## rhombohedral lithium iron germanide (LiFe$_{6}$Ge$_{4}$) in No. 166
r2SCAN meta-GGA results
net magnetization: 0.00 μB per atom

## orthorhombic lithium chromium hydride (Li$_{2}$CrH$_{4}$) in No. 55
r2SCAN meta-GGA results
net magnetization: 0.45 μB per atom

## TlVCl3 in P63/mmc
DFT (PBE) results
net magnetization: 0.00 μB per atom

## trigonal NaBaPO$_{4}$ in No. 164
HSE06 hybrid DFT results
net magnetization: 0.00 μB per atom

## orthorhombic arsenic(III) fluoride (AsF$_{3}$) in No. 62
PBE+D3 results
net magnetization: 0.00 μB per atom

## LuAc2WO6 in P21/c
r2SCAN+U results
net magnetization: 0.00 μB per atom

## LiNbB4 in C2/m
r2SCAN meta-GGA results
net magnetization: 0.00 μB per atom

## AlTaO4 in P2/c
DFT (PBE) results
net magnetization: 0.00 μB per atom

## trigonal cobalt uranium oxide (CoU$_{2}$O$_{6}$) in No. 150
r2SCAN+U results
net magnetization: 0.11 μB per atom

## hexagonal hafnium rhenium boride (Hf$_{2}$ReB$_{6}$) in No. 191
r2SCAN meta-GGA results
net magnetization: 0.00 μB per atom

## Cs2Tl2Al3F13 in P4mm
r2SCAN meta-GGA results
net magnetization: 0.00 μB per atom

## tetragonal K$_{3}$Mn$_{2}$Sb$_{2}$As$_{2}$ in No. 99
DFT (PBE) results
net magnetization: 0.00 μB per atom

## monoclinic Co$_{3}$(SeO$_{4}$)(OH)$_{5}$ in No. 8
r2SCAN+U results
remark: the magnetic order is undecided
net magnetization: 0.33 μB per atom

## orthorhombic dicobalt germanide (Co$_{2}$Ge) in No. 62
DFT (PBE) results
net magnetization: 0.42 μB per atom

## Li2Lu2FeO5 in C2/m
r2SCAN+U results
net magnetization: 0.00 μB per atom

## MoGeSi in Pnma
r2SCAN meta-GGA results
net magnetization: 0.00 μB per atom

## hexagonal Ca-Pd-Tl compound CaPd$_{2}$Tl in No. 194
DFT (PBE) results
net magnetization: 0.00 μB per atom

## rhombohedral titanium niobium aluminum carbide (Ti$_{2}$Nb$_{4}$Al$_{4}$C$_{9}$) in No. 166
r2SCAN meta-GGA results
net magnetization: 0.00 μB per atom

## Nb$_{2}$CuC MAX phase
r2SCAN meta-GGA results
net magnetization: 0.00 μB per atom

## tetragonal niobium rhenium boride (Nb$_{2}$ReB$_{2}$) in No. 127
r2SCAN meta-GGA results
net magnetization: 0.00 μB per atom

## tetragonal RbFe$_{2}$Br$_{2}$F$_{5}$ in No. 139
r2SCAN+rVV10 results
net magnetization: 0.00 μB per atom

## monoclinic manganese dibromide (MnBr$_{2}$) in No. 12
r2SCAN+U results
remark: the magnetic order is undecided
net magnetization: 1.00 μB per atom

## cubic Sm-Rh-In compound SmRh$_{2}$In in No. 225
DFT (PBE) results
remark: 4f moments left out
net magnetization: 0.00 μB per atom

## NaSbTe2 in R-3m
r2SCAN+D3 results
net magnetization: 0.00 μB per atom